r²SCAN predicts that Ba2F2O2 in C2/m has a quadrupole coupling size (O) of 17.9 MHz, a highest NQR line (O) of 5.38 MHz, a field gradient Vzz (F) of 0.54 ×10²¹ V/m² and a field gradient's asymmetry (F) of 0.01.
r2SCAN+rVV10 gives ordered Cs1.5Na0.5ZnCl4 in P-3m1 an electron effective mass of 0.44 electron masses.
r2SCAN+U predicts that O5PW in Fddd has a sizes of spin moments (with spin-orbit coupling, W) of 0.42 μB.
r²SCAN predicts that Y5NiIr4 in P4/mmm has a resistivity times mean free path along worst axis of 18.4 ×10⁻¹⁶ Ω m².
r²SCAN predicts that Co2GaMg3 in Fd-3m has a mean Bader basin volume (Mg) of 7.6 Å³, a mean Bader basin volume (Co) of 27.2 Å³ and a mean Bader basin volume (Ga) of 18.2 Å³.
r2SCAN+rVV10 predicts that Ba2Au4BiSb3 in P-4m2 has a states at Fermi level with spin-orbit coupling of 0.40 per eV per atom.
HSE predicts that VO(H2PO2)2·H2O in C2/c has a sizes of the largest moments within atomic spheres (V) of 0.72 μB and a sizes of the largest moments within atomic spheres (O) of 0.12 μB.
r²SCAN predicts that HfIrNi4 in F-43m has a nearest neighbours (Ni–Ni) of 2.33 Å, a nearest neighbours (Hf–Ni) of 2.77 Å and a nearest neighbours (Ni–Ir) of 2.77 Å.